## (O₂)_Se in free-standing monolayer GaSe
r²SCAN+rVV10 results
remark: a lower bound, as the guest's own compounds aren't counted; not checked against measurements
formation energy when neutral (Ga-rich, with O from O2 gas): -5.24 eV
formation energy when neutral (Se-rich, with O from O2 gas): -3.98 eV

## Cr substitutional at the Te site of freestanding single-layer 2H-MoTe₂
rev-vdW-DF2 results
remark: not checked against measurements
formation energy when neutral (from bcc Cr and solid Te): 3.64 eV

## Sc on W's site in free-standing monolayer 2H-WS2
rev-vdW-DF2 results
remark: a lower bound, as the guest's own compounds aren't counted; not checked against measurements
formation energy when neutral (W-rich, with Sc from hcp Sc): 0.19 eV
formation energy when neutral (S-rich, with Sc from hcp Sc): -2.30 eV

## Mo_Hf point defect in suspended monolayer 1T-HfS₂
HSE06 results
remark: not checked against measurements
formation energy when neutral (from bcc Mo and hcp Hf): 4.01 eV

## Cl_S point defect in suspended monolayer 1T-ZrS₂
r²SCAN+rVV10 results
remark: depends on the cell's size; not checked against measurements
formation energy when neutral (from Cl2 gas and α-S): -0.52 eV

## freestanding monolayer h-BN with Ti substituted at the N site
rev-vdW-DF2 results
remark: the same atoms are lower as another defect; depends on the cell's size; a lower bound, as the guest's own compounds aren't counted; not checked against measurements
formation energy when neutral (B-rich, with Ti from hcp Ti): 7.11 eV
formation energy when neutral (N-rich, with Ti from hcp Ti): 9.66 eV

## Sn_Hf point defect in suspended monolayer 1T-HfSe₂
rev-vdW-DF2 results
remark: a lower bound, as the guest's own compounds aren't counted; not checked against measurements
formation energy when neutral (Hf-rich, with Sn from α-Sn): 3.49 eV
formation energy when neutral (Se-rich, with Sn from α-Sn): -0.34 eV

## Hf_Mo with an adjacent Se vacancy in freestanding single-layer 2H-MoSe₂
r²SCAN+rVV10 results
remark: not checked against measurements
formation energy when neutral (from hcp Hf, bcc Mo and solid Se): 2.04 eV

## Al_S point defect in suspended monolayer 1T-SnS₂
HSE06 results
remark: the same atoms are lower as another defect; not checked against measurements
formation energy when neutral (from fcc Al and α-S): 3.19 eV

## in-plane O divacancy in free-standing monolayer SnO
HSE06 results
remark: not checked against measurements
formation energy when neutral (from O2 gas): 7.60 eV
formation energy when neutral (Sn-rich): 2.89 eV
formation energy when neutral (O-rich): 7.60 eV

## Re substitutional at the Se site of freestanding single-layer 2H-WSe₂
r²SCAN+rVV10 results
remark: a lower bound, as the guest's own compounds aren't counted; not checked against measurements
formation energy when neutral (W-rich, with Re from hcp Re): 5.13 eV
formation energy when neutral (Se-rich, with Re from hcp Re): 5.94 eV

## Sn on Ga's site in free-standing monolayer GaTe
r²SCAN+rVV10 results
remark: a lower bound, as the guest's own compounds aren't counted; not checked against measurements
formation energy when neutral (Ga-rich, with Sn from α-Sn): 1.41 eV
formation energy when neutral (Te-rich, with Sn from α-Sn): 0.69 eV

## Cl substitutional at the S site of freestanding single-layer 2H-MoS₂
rev-vdW-DF2 results
remark: not checked against measurements
formation energy when neutral (from Cl2 gas and α-S): 1.14 eV

## Pb_In in free-standing monolayer InSe
r²SCAN+rVV10 results
remark: a lower bound, as the guest's own compounds aren't counted; not checked against measurements
formation energy when neutral (In-rich, with Pb from fcc Pb): 1.46 eV
formation energy when neutral (Se-rich, with Pb from fcc Pb): 0.26 eV

## Ir on Pt's site beside a vacancy of Se in free-standing monolayer 1T-PtSe2
HSE06 results
remark: depends on the cell's size; a hybrid suits the metal reservoir poorly; a lower bound, as the guest's own compounds aren't counted; not checked against measurements
formation energy when neutral (Pt-rich, with Ir from fcc Ir): 1.74 eV
formation energy when neutral (Se-rich, with Ir from fcc Ir): 0.96 eV

## Cl_S in free-standing monolayer GaS
rev-vdW-DF2 results
remark: not checked against measurements
formation energy when neutral (from Cl2 gas and α-S): 1.06 eV